Simulation summary

- L12 LaSn3 (Pm-3m): RPBE (remark: doubtful) average DOS within approximately ±0.2 eV of the Fermi level 0.630 states/eV per atom, avg. Fermi velocity v_F 5.839 10⁵ m/s
- hexagonal diamond elemental tin (P63/mmc, No. 194): LDA (remark: doubtful) average DOS within approximately ±0.2 eV of the Fermi level 0.064 states/eV per atom